Calculated properties

tetragonal Sr2Sc2Bi2S [#139]; r2SCAN+rVV10; electric field gradient Vzz at S 1.98 ×10²¹ V/m²; EFG asymmetry parameter η at the S site 0.00; magnitude of the S quadrupole coupling constant 3.32 MHz; highest S NQR frequency 1.66 MHz
cubic Fr2NaYbCl6 [#225]; r2SCAN+rVV10; electric field gradient Vzz at Fr -0.20 ×10²¹ V/m²; EFG asymmetry parameter η at the Fr site 0.00; electric field gradient Vzz at Na -0.009 ×10²¹ V/m²; EFG asymmetry parameter η at the Na site 0.00; magnitude of the Na quadrupole coupling constant 0.024 MHz; highest Na NQR frequency 0.012 MHz
tetragonal LaCoPdSi2 [#119]; r²SCAN; electric field gradient Vzz at Si 2.52 ×10²¹ V/m²; EFG asymmetry parameter η at the Si site 0.06
monoclinic CaH4I2O10·4H2O [#15]; r2SCAN+rVV10; electric field gradient Vzz at Ca 2.31 ×10²¹ V/m²; EFG asymmetry parameter η at the Ca site 0.23; magnitude of the Ca quadrupole coupling constant 2.28 MHz; highest Ca NQR frequency 0.485 MHz; electric field gradient Vzz at I -14.0 ×10²¹ V/m²; EFG asymmetry parameter η at the I site 0.81
triclinic BaGeB2Se6 [#1]; r²SCAN; electric field gradient Vzz at Ba 2.60 ×10²¹ V/m²; EFG asymmetry parameter η at the Ba site 0.49; magnitude of the Ba quadrupole coupling constant 14.9 MHz; highest Ba NQR frequency 7.72 MHz; electric field gradient Vzz at Ge -2.16 ×10²¹ V/m²; EFG asymmetry parameter η at the Ge site 0.49
orthorhombic FrSrAt3 [#63]; r2SCAN+rVV10; electric field gradient Vzz at Fr 6.09 ×10²¹ V/m²; EFG asymmetry parameter η at the Fr site 0.27; electric field gradient Vzz at Sr 0.82 ×10²¹ V/m²; EFG asymmetry parameter η at the Sr site 0.80; magnitude of the Sr quadrupole coupling constant 6.08 MHz; highest Sr NQR frequency 0.958 MHz
orthorhombic CaRhIn4 [#63]; r²SCAN; electric field gradient Vzz at Ca 2.17 ×10²¹ V/m²; EFG asymmetry parameter η at the Ca site 0.07; magnitude of the Ca quadrupole coupling constant 2.14 MHz; highest Ca NQR frequency 0.458 MHz; electric field gradient Vzz at Rh 2.63 ×10²¹ V/m²; EFG asymmetry parameter η at the Rh site 0.72
monoclinic NaLiMn(CO3)(PO4) [#4]; r2SCAN+U; electric field gradient Vzz at C 3.01 ×10²¹ V/m²; EFG asymmetry parameter η at the C site 0.45; electric field gradient Vzz at P 1.40 ×10²¹ V/m²; EFG asymmetry parameter η at the P site 0.58
orthorhombic K2LaCdF8 [#47]; r²SCAN; electric field gradient Vzz at K 2.59 ×10²¹ V/m²; EFG asymmetry parameter η at the K site 0.69; magnitude of the K quadrupole coupling constant 3.78 MHz; highest K NQR frequency 2.03 MHz; electric field gradient Vzz at La 7.42 ×10²¹ V/m²; EFG asymmetry parameter η at the La site 0.98
monoclinic Sr2Ir2Al [#15]; r²SCAN; electric field gradient Vzz at Sr 9.58 ×10²¹ V/m²; EFG asymmetry parameter η at the Sr site 0.86; magnitude of the Sr quadrupole coupling constant 70.7 MHz; highest Sr NQR frequency 11.0 MHz; electric field gradient Vzz at Al -3.07 ×10²¹ V/m²; EFG asymmetry parameter η at the Al site 0.72
Mg7In2 [P-31m]; r²SCAN; electric field gradient Vzz at In -7.18 ×10²¹ V/m²; EFG asymmetry parameter η at the In site 0.00; magnitude of the In quadrupole coupling constant 134 MHz; highest In NQR frequency 22.3 MHz
K2NaAlBi2 [Ibam]; r2SCAN+rVV10; electric field gradient Vzz at K -1.02 ×10²¹ V/m²; EFG asymmetry parameter η at the K site 0.03; magnitude of the K quadrupole coupling constant 1.49 MHz; highest K NQR frequency 0.746 MHz; electric field gradient Vzz at Na 0.65 ×10²¹ V/m²; EFG asymmetry parameter η at the Na site 0.16
BaMgSi [P4/nmm]; r²SCAN; electric field gradient Vzz at Ba 4.75 ×10²¹ V/m²; EFG asymmetry parameter η at the Ba site 0.00; magnitude of the Ba quadrupole coupling constant 27.1 MHz; highest Ba NQR frequency 13.6 MHz; electric field gradient Vzz at Mg 0.00 ×10²¹ V/m²; electric field gradient Vzz at Si 0.83 ×10²¹ V/m²
orthorhombic YZr2 [#63]; r²SCAN; electric field gradient Vzz at Y -4.88 ×10²¹ V/m²; EFG asymmetry parameter η at the Y site 0.96; electric field gradient Vzz at Zr 3.26 ×10²¹ V/m²; EFG asymmetry parameter η at the Zr site 0.44; magnitude of the Zr quadrupole coupling constant 13.9 MHz; highest Zr NQR frequency 4.02 MHz
monoclinic C13H13NO2S [#4]; r2SCAN+rVV10; electric field gradient Vzz at N -7.38 ×10²¹ V/m²; EFG asymmetry parameter η at the N site 0.04; magnitude of the N quadrupole coupling constant 3.65 MHz; highest N NQR frequency 2.77 MHz; electric field gradient Vzz at S 15.7 ×10²¹ V/m²; EFG asymmetry parameter η at the S site 0.47
monoclinic NiSe2O5 [#15]; r2SCAN+U; electric field gradient Vzz at Ni -0.25 ×10²¹ V/m²; EFG asymmetry parameter η at the Ni site 0.36; magnitude of the Ni quadrupole coupling constant 0.975 MHz; highest Ni NQR frequency 0.498 MHz; electric field gradient Vzz at Se -37.4 ×10²¹ V/m²; EFG asymmetry parameter η at the Se site 0.48